Simulation summary

VIr (No. 11) (on the lattice of NbIr) was studied in HSE06 hybrid DFT, where its calculated band gap equals 0.00 eV.
Within DD-RSH-CAM, BaGe2Br6 (No. 12) is found to have a calculated band gap of 3.84 eV.
Pt3MoSe2Te6 (No. 156) was studied in rVV10, where its calculated band gap equals 0.00 eV.
Within HSE06 hybrid DFT, TiIrPtCo (No. 47) is found to have a calculated band gap of 0.00 eV.